Computed values

double perovskite Sr₂CaMoO₆ was studied in DFT (r2SCAN), where its n-type DOS effective mass equals 1.7 mₑ, its effective conduction band density of states (300 K) equals 5.4e+19 per cm³, its energy of the next conduction band above the lowest one equals 0.00 eV, its mh* equals 11 mₑ, its density of states effective mass of holes equals 19 mₑ and its Nv at 300 K equals 2.1e+21 per cm³.

Within DFT (r2SCAN), K₂NbF₇ in No. 14 is found to have an n-type DOS effective mass of 45 mₑ, an effective conduction band density of states (300 K) of 7.5e+21 per cm³, an energy of the next conduction band above the lowest one of 0.00 eV, a density of states effective mass of holes of 27 mₑ, a Nv at 300 K of 3.5e+21 per cm³ and a VB1–VB2 splitting of 0.00 eV.